DFT results

Nb2La2BaO9 in I4/mmm, no. 139 / HSE06+D3(BJ) / lowest photon energy hν with α ≥ 10 μm⁻¹: 4.316 eV / reflectivity at 589 nm: 14.62 % / refractive index at 589 nm: 2.238 / imaginary part of the refractive index at 589 nm: 0.000 / refractive index at 193 nm: 2.459 / imaginary part of the refractive index at 193 nm: 1.145
disodium oxide in P-3m1, no. 164 / RPA@r2SCAN / relative energy vs. the R-3m polymorph: 74.53 meV per atom